DFT results

We ran DFT-PBEsol on Al on B's site in zinc-blende BP [F-43m] (neutral) and found that its Al–P distance to the 4 nearest P neighbors is 2.20 angstrom and its harmonic aluminum–phosphorus stretch constant for the 4 closest phosphorus atoms is 14.0 eV/Å².